Computed values

* F₅K₂Ni (P2₁2₁2₁): r2SCAN+U (remark: the magnetic order is undecided) maximum magnetic moment on an individual atom 0.94 μ_B, Js 0.00 T, min(E_non-FM) − EFM 0.0 meV per magnetic atom
* Cs₈Te (I4/m): r2SCAN meta-GGA maximum magnetic moment on an individual atom 0.03 μ_B, Js 0.00 T, absolute value of the spin polarization at EF 0.00 %
* antiperovskite manganese copper nitride (Pm3̄m): r2SCAN meta-GGA (remark: the magnetic order is undecided) maximum magnetic moment on an individual atom 3.18 μ_B, Js 2.04 T, absolute value of the spin polarization at EF 6 %, min(E_non-FM) − EFM 2 meV per magnetic atom; vs observed: Mn3CuN (tetragonal, P4/mmm): ordered moment = 1.12 μB (for Mn, Mn III site, approximate)
* Mn₅Pt₇ (Pmmm): r2SCAN meta-GGA (remark: the magnetic order is undecided) maximum magnetic moment on an individual atom 4.08 μ_B, Js 0.00 T, absolute value of the spin polarization at EF 0.00 %, min(E_non-FM) − EFM -150 meV per magnetic atom
* BaCuO2 (Cmcm): r2SCAN+U maximum magnetic moment on an individual atom 0.55 μ_B, Js 0.00 T, min(E_non-FM) − EFM -163.6 meV per magnetic atom
* AsS₄Zr₆ (C2/m): r2SCAN meta-GGA (remark: the magnetic order is undecided) maximum magnetic moment on an individual atom 0.09 μ_B, Js 0.04 T, absolute value of the spin polarization at EF 32 %, min(E_non-FM) − EFM 2 meV per magnetic atom
* Cr₃Fe₂O₁₆Pb₄Sb₃ (Cm): r2SCAN+U maximum magnetic moment on an individual atom 3.73 μ_B, Js 0.00 T, min(E_non-FM) − EFM -44 meV per magnetic atom
* CoPdH2 (C2/m): r2SCAN meta-GGA maximum magnetic moment on an individual atom 1.43 μ_B, Js 0.00 T, absolute value of the spin polarization at EF 0.00 %, min(E_non-FM) − EFM -50 meV per magnetic atom